amorphous In-Zn oxide (In:Zn = 1:5) by DD-PBE0 (remark: a learned potential made the glass) -> high-frequency dielectric constant 3.95
Ge(111) surface with each outermost Ge atom capped by one Cl atom by r²SCAN on r²SCAN+rVV10 geometries -> ε<sub>∞</sub>,zz at the centre of a thin slab (z along the slab normal) 13.6
hydroxylated rutile SnO2(110), with 4.7 terminal OH and 4.7 bridging OH per nm² by r²SCAN on r²SCAN+rVV10 geometries -> ε<sub>∞</sub>,zz at the centre of a thin slab (z along the slab normal) 3.9
clean InAs(110) slab by r²SCAN on r²SCAN+rVV10 geometries -> ε<sub>∞</sub>,zz at the centre of a thin slab (z along the slab normal) 12.8
(111) face of silicon in which each topmost atom carries one CH<sub>3</sub> by r²SCAN on r²SCAN+rVV10 geometries -> ε<sub>∞</sub>,zz at the centre of a thin slab (z along the slab normal) 10.5
amorphous Sn-Zn oxide (Sn:Zn = 2:1) by DD-PBE0 (remark: a learned potential made the glass; not checked against measurements) -> high-frequency dielectric constant 3.83
GaAs(110), with one OH on each top Ga and one H on each top As by r²SCAN on r²SCAN+rVV10 geometries (remark: the surface is metastable, as it has a lower form) -> ε<sub>∞</sub>,zz at the centre of a thin slab (z along the slab normal) 10.3